DFT results

r2SCAN on HSE06 geometries predicts that Ga on Ti's site next to a vacancy of O in rutile TiO2 in P42/mnm (charge +2, spin 1/2, about C1 symmetry, nucleus: Ti with 6 O at 1.80 to 2.18 Å, 2.18 Å from the atom with the most spin) has a quadrupole coupling eQVzz/h of ⁴⁷Ti of -19.3 MHz and a net spin on the atom (in its Voronoi cell) of -0.015 electrons.